Computed values

## Mo4S3Te5 (Pm, No. 6)
PBE+D3(BJ) results
shortest distance from Te to its first shell of neighbours: 2.695 Å
longest distance from Te to its first shell of neighbours: 2.776 Å

## BiSbSeTe2 (Pm, No. 6)
PBE+D3(BJ) results
shortest distance from Te to its first shell of neighbours: 2.961 Å
longest distance from Te to its first shell of neighbours: 3.146 Å

## Ge2BiSbTe5 (Cm, No. 8)
PBE results
shortest distance from Te to its first shell of neighbours: 2.731 Å
longest distance from Te to its first shell of neighbours: 3.486 Å

## MoWTe4 (P21/m, No. 11)
PBE+D3(BJ) results
shortest distance from Te to its first shell of neighbours: 2.696 Å
longest distance from Te to its first shell of neighbours: 2.814 Å

## ZnMg2CdTe4 (Cm, No. 8)
r²SCAN results
shortest distance from Te to its first shell of neighbours: 2.674 Å
longest distance from Te to its first shell of neighbours: 2.838 Å

## Ga3In5Te8 (C2, No. 5)
r²SCAN results
shortest distance from Te to its first shell of neighbours: 2.645 Å

## HgCd5Se3Te3 (Cm, No. 8)
PBEsol results
shortest distance from Te to its first shell of neighbours: 2.774 Å
longest distance from Te to its first shell of neighbours: 2.816 Å

## Ge8S2Se5Te (Pm)
rev-vdW-DF2 results
shortest distance from Te to its first shell of neighbours: 2.756 Å
longest distance from Te to its first shell of neighbours: 2.789 Å

## VInTe4 (P2/m, No. 10)
PBE+D3(BJ) results
shortest distance from Te to its first shell of neighbours: 2.658 Å
longest distance from Te to its first shell of neighbours: 2.964 Å

## Ta2Mo2SeTe7 (Pm)
r2SCAN+rVV10 results
shortest distance from Te to its first shell of neighbours: 2.694 Å
longest distance from Te to its first shell of neighbours: 2.892 Å

## Sn2Ge2SeTe3 (Cm, No. 8)
PBE results
shortest distance from Te to its first shell of neighbours: 2.867 Å
longest distance from Te to its first shell of neighbours: 3.377 Å

## SnGeTe2 (Cm, No. 8)
LDA results
shortest distance from Te to its first shell of neighbours: 2.826 Å
longest distance from Te to its first shell of neighbours: 3.242 Å

## MnMgTe2 (Cm, No. 8)
PBEsol results
shortest distance from Te to its first shell of neighbours: 2.677 Å
longest distance from Te to its first shell of neighbours: 2.801 Å

## Mo4S4SeTe3 (Cm)
PBE+D3(BJ) results
shortest distance from Te to its first shell of neighbours: 2.687 Å
longest distance from Te to its first shell of neighbours: 2.714 Å

## SnGe4SeTe4 (Cm, No. 8)
r²SCAN results
shortest distance from Te to its first shell of neighbours: 2.797 Å
longest distance from Te to its first shell of neighbours: 3.358 Å

## BaTe3 (P-421m, No. 113), +2.4% uniaxial strain along [100], other dimensions held
PBEsol results
remark: doubtful
shortest distance from Te to its first shell of neighbours: 3.000 Å
longest distance from Te to its first shell of neighbours: 3.076 Å

## ZnMgHg2Cd6Te10 (Pm, No. 6)
PBE results
shortest distance from Te to its first shell of neighbours: 2.690 Å
longest distance from Te to its first shell of neighbours: 2.880 Å

## GeBiSbTe4 (P2/m, No. 10)
PBE results
shortest distance from Te to its first shell of neighbours: 2.960 Å
longest distance from Te to its first shell of neighbours: 3.369 Å

## Sn5Pb5S6Te4 (Cm, No. 8)
PBEsol results
shortest distance from Te to its first shell of neighbours: 3.015 Å
longest distance from Te to its first shell of neighbours: 3.285 Å

## Sn2Hf2S7Te (Cm, No. 8)
r²SCAN results
shortest distance from Te to its first shell of neighbours: 2.816 Å
longest distance from Te to its first shell of neighbours: 2.952 Å

## FeCd2AgTe4 (Cm, No. 8)
PBE results
shortest distance from Te to its first shell of neighbours: 2.570 Å
longest distance from Te to its first shell of neighbours: 2.878 Å

## Bi2Sb2Se3Te3 (Pm, No. 6)
PBE+D3(BJ) results
shortest distance from Te to its first shell of neighbours: 2.977 Å
longest distance from Te to its first shell of neighbours: 3.208 Å

## Ge2BiSb3Te8 (Pm, No. 6)
rev-vdW-DF2 results
shortest distance from Te to its first shell of neighbours: 2.851 Å
longest distance from Te to its first shell of neighbours: 3.280 Å

## Au2PTe3I2 (Pm, No. 6)
PBE results
shortest distance from Te to its first shell of neighbours: 2.532 Å
longest distance from Te to its first shell of neighbours: 2.836 Å